First-principles data

monoclinic HfO₂, complex of titanium on the hafnium site and magnesium on the hafnium site, charge -1, spin 1/2, about C1 symmetry, nucleus: O with 1 Mg at 2.16 Å and 2 Hf at 2.17 to 2.23 Å, with the most spin by HSE06 (remark: this charge is never the stable one) → N_p↑ − N_p↓ in the atom's PAW sphere 0.676 electrons
β-Ga₂O₃, complex of a hydrogen interstitial and iron on the gallium site, charge 0, spin 2, on the Ga site with 6 O at a mean 2.00 Å, about C1 symmetry, nucleus: O with 3 Ga at 1.85 to 2.08 Å and 1 Fe at 2.07 Å, 2.07 Å from the atom with the most spin by HSE06 → N_p↑ − N_p↓ in the atom's PAW sphere 0.029 electrons